At the r2SCAN + SOC level, Mn2FeGe (space group P4/mmm) shows a local orbital moment on Mn for spin quantisation along the c axis of 0.012 μB, a local orbital moment on Fe for spin quantisation along the c axis of 0.049 μB, an orbital moment of Mn for a-axis magnetisation of 0.012 μB and an orbital moment of Fe for a-axis magnetisation of 0.048 μB. At the r2SCAN + SOC level, monoclinic Rh3Pd2Pt4 (space group No. 12) shows a m_L(Pd) with the spin axis along [0.11 0 1] of 0.029 μB and a m_orb(Pd) for M ∥ b of 0.019 μB. According to r2SCAN + SOC, triclinic MgVP2O7 (space group No. 2) has a m_L(V) with the spin axis along [1 0.11 −0.63] of -0.028 μB and a m_L(V) with the spin axis along [−0.22 1 0.14] of -0.028 μB. At the r2SCAN + SOC level, MnSbTe (space group P3m1) shows a local orbital moment on Mn for spin quantisation along the c axis of 0.048 μB, a local orbital moment on Sb for spin quantisation along the c axis of 0.003 μB, a local orbital moment on Te for spin quantisation along the c axis of 0.027 μB, an orbital moment of Mn for a-axis magnetisation of 0.037 μB, an orbital moment of Sb for a-axis magnetisation of 0.000 μB and an orbital moment of Te for a-axis magnetisation of 0.018 μB. At the r2SCAN + SOC level, cubic Cs2RbCrH6 (space group No. 225) shows a Cr orbital moment for magnetization along [1 1 −1] of -0.019 μB and a Cr orbital moment for magnetization along [1 −1 0] of -0.019 μB. At the r2SCAN + SOC level, Sc2Cr2C3 (space group C2/m) shows a m_L(Cr) with the spin axis along [1 0 −0.80] of -0.007 μB. At the r2SCAN + SOC level, hexagonal Hf3Zr3FeAl2 (space group No. 189) shows a local orbital moment on Zr for spin quantisation along the c axis of -0.004 μB, a local orbital moment on Fe for spin quantisation along the c axis of 0.032 μB and a Hf orbital moment for magnetization along [120] of -0.009 μB. At the r2SCAN + SOC level, Fe2Ni9Rh (space group P4/mmm) shows a local orbital moment on Fe for spin quantisation along the c axis of 0.052 μB, a local orbital moment on Rh for spin quantisation along the c axis of 0.084 μB, an orbital moment of Fe for a-axis magnetisation of 0.055 μB and an orbital moment of Rh for a-axis magnetisation of 0.098 μB.